{"formula": "otherwise clean AlAs(110)", "case": "reaction Ga(C2H5)2* → GaC2H5* + H* + C2H4(g) (β-hydride elimination; the group's β H atom goes to a surface Al atom that is three or more bonds from its site) at two bonded surface atoms (Al-H and As-Ga(C2H5)2), 1.36 nm² cell", "xc": "r²SCAN+rVV10", "ZPVE correction to the activation barrier [eV]": -0.16, "ΔE_ZPE of the reaction, with the products at infinite separation [eV]": -0.19}
{"formula": "TiN(100) clean surface", "case": "reaction CoCp2 → Co(C5H5)* + C5H5* (dissociative adsorption), lateral cell area of 1.16 nm²", "xc": "r²SCAN+rVV10", "remark": "its electronic state is in doubt", "ΔZPE‡ (transition state minus adsorbed state) [eV]": -0.04, "ZPE correction to the transition state energy, referenced to the separated reactants [eV]": -0.06, "ZPE(adsorbed state before reaction) − ZPE(separated reactants) [eV]": -0.02}
{"formula": "clean Ge(001)-2x1", "case": "reaction Si3H8(g) → Si3H7* + H* (dissociative adsorption) at neighbouring atoms of two dimers in one row (bare Ge and bare Ge), lateral cell area of 2.56 nm²", "xc": "r²SCAN+rVV10", "ΔZPE‡ (transition state minus adsorbed state) [eV]": -0.08, "ZPE correction to the transition state energy, referenced to the separated reactants [eV]": -0.05, "ZPE(adsorbed state before reaction) − ZPE(separated reactants) [eV]": 0.02, "zero-point correction to ΔE_rxn, from the separated reactants to the product [eV]": 0.02}
{"formula": "dried amorphous SiO2, with strained, exposed Si and 1.4 free OH per nm²", "case": "reaction O-H* + Si2Cl6 → O-Si(SiCl3)Cl2* + HCl (first ligand exchange; SiCl3 = trichlorosilyl), 1.45 nm² cell", "xc": "r²SCAN+rVV10", "remark": "may bind too strongly, as part of the slab is held; one patch of a glass that a learned potential made", "zero-point correction to the barrier height measured from the adsorbed reactants [eV]": -0.03, "change in zero-point energy upon adsorption, before any reaction [eV]": 0.02}
{"formula": "unmodified (1̄11) face of monoclinic-phase ZrO₂", "case": "ligand transfer O* + TiF4 → O-TiF3* + F*, which hands F to a top Zr atom (originally bonded to 6 O), A = 1.33 nm² per surface cell", "xc": "r²SCAN+rVV10", "zero-point energy correction to the activation barrier, relative to the adsorbed state [eV]": -0.03, "ZPE correction to the transition-state energy (vs. separated reactants) [eV]": 0.03, "ZPE correction to E_ads before reaction [eV]": 0.06, "change in zero-point energy from the separated reactants to the product [eV]": 0.05}
{"formula": "unpassivated Nb(110) surface", "case": "reaction W(CO)6 → W(CO)5* + CO* (dissociative adsorption), lateral cell area of 1.23 nm²", "xc": "r²SCAN+rVV10", "remark": "the saddle covers only a later part of the step; the saddle may be that of another motion", "ΔZPE‡ (transition state minus adsorbed state) [eV]": -0.08, "ZPE correction to the transition state energy, referenced to the separated reactants [eV]": -0.17}
{"formula": "six-coordinated surface site of ScF₃(100)", "case": "ligand transfer F* + BCl3 → Cl* + BFCl2, which hands Cl to a top Sc atom (originally bonded to 6 F), A = 1.62 nm² per surface cell", "xc": "r²SCAN+rVV10", "zero-point energy correction to the activation barrier, relative to the adsorbed state [eV]": -0.01, "ZPE correction to the transition-state energy (vs. separated reactants) [eV]": 0.04, "ZPE correction to E_ads before reaction [eV]": 0.05, "ZPE correction to the reaction energy (separated reactants → separated products) [eV]": 0.03}
{"formula": "bare α-Al2O3(0001)", "case": "reaction Ta(NtBu)(NEt2)3 → Ta(NtBu)(NEt2)2* + NEt2* (dissociative adsorption), lateral cell size 1.37 nm²", "xc": "r²SCAN+rVV10", "zero-point correction to the barrier height measured from the adsorbed reactants [eV]": -0.02, "ZPE correction to the TS energy (relative to separated reactants) [eV]": -0.01, "change in zero-point energy upon adsorption, before any reaction [eV]": 0.01, "zero-point-energy change from the separated reactants to the product [eV]": -0.02}
{"formula": "otherwise adsorbate-free InN(112̄0) surface", "case": "reaction NH3(g) + H* → NH2* + H2(g) (exchange with a surface group; the molecule's H atom bonds to the surface group's H atom, and the rest of the molecule stays on the surface) at a surface In atom, lateral cell area of 1.40 nm²", "xc": "r²SCAN+rVV10", "remark": "the saddle covers only a later part of the step", "ΔZPE‡ (transition state minus adsorbed state) [eV]": -0.17, "ZPE correction to the transition state energy, referenced to the separated reactants [eV]": -0.05}
{"formula": "amorphous Si₃N₄ slab bearing 4.3 NH₂ and 4.3 NH per square nanometer of surface", "case": "etch step (*N)2(*NH)Si(OH) + H2O(g) → (*N)2Si(OH)2···*NH2 (H2O adding across the Si-N back bond (to *NH)), Si site, starting neighbours O 1.64 Å, N 1.71 Å, N 1.79 Å, N 1.86 Å, 1.16 nm² surface cell", "xc": "r²SCAN+rVV10", "remark": "one patch of a glass that a learned potential made; one site of one small amorphous model; other bonds change too; the surface is metastable, as it has a lower form", "ΔZPE‡ (relative to the adsorbed state) [eV]": -0.11, "zero-point energy correction to the TS energy with respect to the isolated reactants [eV]": 0.00}
{"formula": "Si0.5Ge0.5(100)-(2×1), with one F on each dimer atom", "case": "etch step (*GeF)(*Si)2SiF + HF(g) → (*Si)2SiF2 + *GeHF (HF breaking the Si-Ge dimer bond), at the Si that starts bonded to F at 1.60, Si at 2.35, Si at 2.36 and Ge at 2.47 Å, whose 2.47 Å bond breaks, 1.22 nm² cell", "xc": "r²SCAN+rVV10", "remark": "one random arrangement of the alloy", "ΔZPE‡ (relative to the adsorbed state) [eV]": -0.07, "ΔE_ZPE of adsorption into the pre-reaction state [eV]": 0.07}
{"formula": "clean 4H-SiC(112̄0)", "case": "etch step Cl2(g) → 2 Cl (each on 1 Si) (Cl2 breaking its Cl-Cl bond), A = 1.07 nm² per surface cell", "xc": "r²SCAN+rVV10", "remark": "the saddle may be that of another motion", "zero-point energy correction to the activation barrier, relative to the adsorbed state [eV]": -0.01, "ZPE correction to the transition-state energy (vs. separated reactants) [eV]": 0.01}
{"formula": "Si(100)-2×1 with the dangling bond of every dimer atom saturated by one F", "case": "etch step (*Si)2(*SiF)SiF → the surface without it + SiF2(g) (SiF2 leaving, with its neighbour's F; biaxially strained by -2%), 1.14 nm² slab model", "xc": "r²SCAN+rVV10", "remark": "the saddle covers only part of the step", "ZPE correction to E_a [eV]": -0.04}
{"formula": "pristine bixbyite Y₂O₃(111)", "case": "etch step CH2F2(g) → CH2F (on 1 O and 1 Y) + F (on 3 Y) (CH2F2 breaking its C-F bond), 1.94 nm² slab model", "xc": "r²SCAN+rVV10", "ΔZPE‡ (relative to the adsorbed state) [eV]": -0.12, "zero-point energy correction to the TS energy with respect to the isolated reactants [eV]": -0.08, "ΔE_ZPE of adsorption into the pre-reaction state [eV]": 0.04, "zero-point vibrational energy (ZPVE) contribution to the reaction energy from isolated reactants to product [eV]": 0.01}
{"formula": "clean GaSb(110) surface", "case": "reaction Bi(CH3)3(g) → Bi(CH3)2* + CH3* (dissociative adsorption; Bi(CH3)2 goes to the Sb atom and CH3 to the Ga atom) at two bonded surface atoms (bare Ga and bare Sb), lateral cell area of 1.58 nm²", "xc": "r²SCAN+rVV10", "ΔZPE‡ (transition state minus adsorbed state) [eV]": -0.05, "ZPE correction to the transition state energy, referenced to the separated reactants [eV]": -0.01, "ZPE(adsorbed state before reaction) − ZPE(separated reactants) [eV]": 0.04, "zero-point correction to ΔE_rxn, from the separated reactants to the product [eV]": 0.02}
{"formula": "AlN(101̄0) with each surface Al terminated by one F and each surface N by one H", "case": "etch step *NH + HI(g) → I (on 1 Al) + *NH-H (HI splitting its H-I bond), 0.93 nm² slab model", "xc": "r²SCAN+rVV10", "ΔZPE‡ (relative to the adsorbed state) [eV]": 0.01, "zero-point energy correction to the TS energy with respect to the isolated reactants [eV]": 0.04, "ΔE_ZPE of adsorption into the pre-reaction state [eV]": 0.03, "zero-point vibrational energy (ZPVE) contribution to the reaction energy from isolated reactants to product [eV]": 0.15}
{"formula": "LaF3(0001)", "case": "ligand transfer F* + SnCl4 → Cl* + SnFCl3, which hands Cl to a top La atom (originally bonded to 9 F), 1.33 nm² cell", "xc": "r²SCAN+rVV10", "zero-point energy correction to the activation barrier, relative to the adsorbed state [eV]": 0.00, "ZPE correction to the transition-state energy (vs. separated reactants) [eV]": 0.03, "ZPE correction to E_ads before reaction [eV]": 0.03, "ZPE correction to the reaction energy (separated reactants → separated products) [eV]": 0.00}
{"formula": "clean Al0.25Ga0.75N(0001) with N adatoms", "case": "reaction 2 N (adatoms) → N2(g) (desorption of a group V dimer) at two adatoms in neighbouring hollows (bare N and bare N), not counting the cost of moving one adatom there from the 2×2 pattern, 1.04 nm² cell", "xc": "r²SCAN+rVV10", "remark": "its electronic state is in doubt; one random arrangement of the alloy", "ZPVE correction to the activation barrier [eV]": -0.08}
{"formula": "otherwise clean GaAs(110)", "case": "reaction CH3* + H* → CH4(g) (recombinative desorption) at two bonded surface atoms (Ga-CH3 and P-H), 1.35 nm² cell", "xc": "r²SCAN+rVV10", "ZPVE correction to the activation barrier [eV]": -0.09, "ΔE_ZPE of the reaction, with the products at infinite separation [eV]": 0.01}
{"formula": "otherwise clean GaAs(111)A (2×2)", "case": "reaction Cl* + H* → HCl(g) (recombinative desorption) at two bonded surface atoms (Ga-Cl and As-H), lateral cell area of 1.66 nm²", "xc": "r²SCAN+rVV10", "ZPVE correction to the activation barrier [eV]": -0.09, "ΔE_ZPE of the reaction, with the products at infinite separation [eV]": -0.05}
{"formula": "NiCl2(10-14)", "case": "ligand transfer Cl* + CH3COOH → CH3COO* + HCl, which hands CH3COO to a top Ni atom (originally bonded to 5 Cl), 1.44 nm² cell", "xc": "r²SCAN+rVV10", "zero-point energy correction to the activation barrier, relative to the adsorbed state [eV]": -0.12, "ZPE correction to the transition-state energy (vs. separated reactants) [eV]": -0.08, "ZPE correction to E_ads before reaction [eV]": 0.05, "ZPE correction to the reaction energy (separated reactants → separated products) [eV]": -0.12}
{"formula": "θ-TaN(0001) with Ta as the outermost layer, clean", "case": "etch step CH3F(g) → CH3 (on 3 Ta) + F (on 3 Ta) (CH3F breaking its C-F bond), A = 0.89 nm² per surface cell", "xc": "r²SCAN+rVV10", "remark": "a structure isn't fully relaxed; the surface is metastable, as it has a lower form", "zero-point energy correction to the activation barrier, relative to the adsorbed state [eV]": -0.09}
{"formula": "otherwise clean InP(111)A (2×2)", "case": "reaction C2H5* + H* → C2H6(g) (recombinative desorption) at two bonded surface atoms (In-C2H5 and P-H), lateral cell area of 1.80 nm²", "xc": "r²SCAN+rVV10", "ZPVE correction to the activation barrier [eV]": -0.09, "ΔE_ZPE of the reaction, with the products at infinite separation [eV]": 0.06}
{"formula": "fluorinated rutile TiO₂(110) surface with 5.2 terminal and 5.2 bridging F atoms per nm²", "case": "etch step *TiF + HF(g) → *TiF-F + H (on 1 O) (HF splitting its H-F bond), A = 1.15 nm² per surface cell", "xc": "r²SCAN+rVV10", "remark": "sensitive to the slab's thickness; the surface is metastable, as it has a lower form", "zero-point energy correction to the activation barrier, relative to the adsorbed state [eV]": -0.04, "ZPE correction to the transition-state energy (vs. separated reactants) [eV]": 0.02, "ZPE correction to E_ads before reaction [eV]": 0.06, "change in zero-point energy from the separated reactants to the product [eV]": 0.15}
{"formula": "hydroxylated beta-Ga₂O₃ (010) surface with 5.8 terminal and 5.8 bridging OH groups per square nanometre", "case": "reaction O-H* + O-GaCl2* → (O)2GaCl* + HCl (later ligand exchange; following O-H* + GaCl3 → O-GaCl2* + HCl; the grafted Ga is bonded to one O and two OH of the surface), lateral cell area of 1.37 nm²", "xc": "r²SCAN+rVV10", "remark": "the saddle may be that of another motion", "ZPVE correction to the activation barrier [eV]": -0.11}
{"formula": "rutile SnO₂(110), hydroxylated with 4.7 terminal OH/nm² and 4.7 bridging OH/nm²", "case": "reaction O-H* + O-SnBr3* → (O)2SnBr2* + HBr (later ligand exchange; following O-H* + SnBr4 → O-SnBr3* + HBr; the grafted Sn is bonded to one O and one OH of the surface), lateral cell area of 1.29 nm²", "xc": "r²SCAN+rVV10", "remark": "sensitive to the slab's thickness", "ZPVE correction to the activation barrier [eV]": -0.12, "ΔE_ZPE of the reaction, with the products at infinite separation [eV]": -0.14}
{"formula": "(0001)-oriented rhenium with a clean surface", "case": "etch step CHF3(g) → CHF2 (on 3 Re) + F (on 1 Re) (CHF3 breaking its C-F bond), A = 1.05 nm² per surface cell", "xc": "r²SCAN+rVV10", "zero-point energy correction to the activation barrier, relative to the adsorbed state [eV]": -0.13, "ZPE correction to the transition-state energy (vs. separated reactants) [eV]": -0.13, "ZPE correction to E_ads before reaction [eV]": 0.01, "change in zero-point energy from the separated reactants to the product [eV]": -0.13}
{"formula": "a-HfO₂ slab with a surface OH concentration of 6.7 per nm²", "case": "reaction O-ZrCl3* + H2O → O-ZrCl2(OH)* + HCl (co-reactant's ligand exchange; following O-H* + ZrCl4 → O-ZrCl3* + HCl; the grafted Zr is bonded to one O and one OH of the surface), lateral cell size 1.19 nm²", "xc": "r²SCAN+rVV10", "remark": "one patch of a glass that a learned potential made; the saddle may be that of another motion", "zero-point correction to the barrier height measured from the adsorbed reactants [eV]": -0.20, "ZPE correction to the TS energy (relative to separated reactants) [eV]": -0.08}
{"formula": "(111)-oriented gold with a clean surface", "case": "etch step CF4(g) → CF3 (on 1 Au) + F (on 3 Au) (CF4 breaking its C-F bond), A = 1.16 nm² per surface cell", "xc": "r²SCAN+rVV10", "zero-point energy correction to the activation barrier, relative to the adsorbed state [eV]": -0.11, "ZPE correction to the transition-state energy (vs. separated reactants) [eV]": -0.11, "ZPE correction to E_ads before reaction [eV]": 0.01, "change in zero-point energy from the separated reactants to the product [eV]": -0.07}
{"formula": "hydroxylated bixbyite In₂O₃(111) surface with a bridging OH density of 3.4 nm⁻²", "case": "reaction O-H* + InMe2(dmp) → O-InMe(dmp)* + CH4 (first ligand exchange; dmp = 3-dimethylaminopropyl), lateral cell area of 1.78 nm²", "xc": "r²SCAN+rVV10", "ΔZPE‡ (transition state minus adsorbed state) [eV]": -0.13, "ZPE correction to the transition state energy, referenced to the separated reactants [eV]": -0.12, "ZPE correction to the reaction energy, separated reactants → separated products [eV]": -0.04}
{"formula": "Ge(001)-(2×1):H surface, apart from the reacting sites", "case": "reaction SiHCl3(g) → SiHCl2* + Cl* (dissociative adsorption; SiHCl2 goes to the Ge atom and Cl to the B atom) at the two atoms of one dimer (bare Ge and bare B), lateral cell area of 2.56 nm²", "xc": "r²SCAN+rVV10", "ΔZPE‡ (transition state minus adsorbed state) [eV]": -0.02, "ZPE correction to the transition state energy, referenced to the separated reactants [eV]": -0.01, "ZPE(adsorbed state before reaction) − ZPE(separated reactants) [eV]": 0.01}